W4V2CN [#164], fixed Ti4V2CN cell
functional: HSE06 hybrid DFT
density of states within about 0.2 eV of the Fermi energy: 0.724 states/eV per atom